DFT results

When S vacancy in Zn3BeS4 in I-42m is calculated with r²SCAN with HSE06 band edges (remark: further charges may be stable), the ZPL energy for electron capture by the +2 charge state is 2.05 eV, the reorganisation energy λ for electron capture by a centre of charge +2 is 0.89 eV, the average vibrational quantum for electron capture by a centre of charge +2 is 19 meV, the lower-bound estimate of the Huang–Rhys parameter S for electron trapping in charge state +2 is 47.0, the configuration-coordinate crossing-point barrier for electron capture by the +2 charge state is 0.38 eV and the emission peak energy for radiative electron capture in charge state +2 is 1.17 eV.
We ran r²SCAN+rVV10 on a substitutionally disordered alloy of ZnCdTe (10% Zn) in P6₃mc and found that its V/N is 33.9 Å^3/atom.
We ran r²SCAN+rVV10 with HSE06 band edges on a F-on-Se substitution in AgAlSe₄Si in I4̄ (under the most favorable growth conditions for the defect) and found that its defect formation energy ΔHD,q (q = +1, EF = EV) is 0.98 eV, its defect formation energy ΔHD,q (q = 0, EF = EV) is 2.23 eV and its defect formation energy ΔHD,q (q = -1, EF = EV) is 3.53 eV.
We ran r²SCAN+rVV10 on the (112̄1) surface of ytterbium cadmium antimonide (YbCd₂Sb₂) in P3̄m1 (Cd-terminated, with Sb beneath) and found that its mean of the two principal surface stresses (tension positive) is 1.8 N/m.
We ran r²SCAN on the (111) surface of titanium tantalum nitride (TiTa₃N₄) in Pm3̄m (terminated by half a layer of N, with TiTa₃ beneath) and found that its vacuum work function is 5.09 eV.
When the neutral Ta vacancy in tantalum sulfide (Ta₆S) in P1̄ (under Ta-rich conditions, 2i site with fractional coordinates 0.0, 0.37, 0.29) is calculated with r²SCAN, the formation enthalpy is 2.89 eV.
We ran HSE on Mn on Si's site in SiSe2 in P21/c (site 4e at 0.12 0.06 0.12) and found that its acceptor level (0/-1) above Ev is 1.02 eV, its acceptor level (0/-1) below Ec is 2.23 eV, its double acceptor level (-1/-2) above Ev is 2.23 eV and its double acceptor level (-1/-2) below Ec is 1.02 eV.
When N on O's site in CaO2 in C2/c is calculated with r²SCAN with HSE06 band edges, the zero-phonon line for hole capture in charge state -1 is 2.98 eV, the Franck–Condon relaxation energy on hole trapping by the -1 charge state is 1.53 eV, the ⟨ħω⟩ (h⁺ capture, initial q = -1) is 71 meV, the lower-bound Huang-Rhys factor for capture of a hole by the defect with charge -1 is 21.6, the classical barrier height Eb for nonradiative h⁺ capture at q = -1 is 0.34 eV and the luminescence peak if a centre of charge -1 captures a hole radiatively is 1.44 eV.
We ran HSE on a Ba-on-K substitution in As₂GeK₂ in Ibam and found that its donor level (+1/0) above Ev is 1.41 eV and its donor level (+1/0) below Ec is 0.16 eV.
We ran r²SCAN on the (110) surface of CoSb2 in Pnnm (ending in Sb over Sb and 2 Co) and found that its vacuum work function is 4.45 eV.
We ran r²SCAN on barium titanium tin oxide (Ba₃TiSn₂O₉) in P3̄m1 and found that its enthalpy of formation is -2.78 eV per atom.
We ran HSE on an As-on-N substitution complexed with the Ga self-interstitial in wurtzite gallium nitride and found that its metastable triple donor level (+3/+2) above Ev is 2.18 eV, its metastable triple donor level (+3/+2) below Ec is 1.01 eV, its metastable double donor level (+2/+1) above Ev is 1.81 eV and its metastable double donor level (+2/+1) below Ec is 1.39 eV.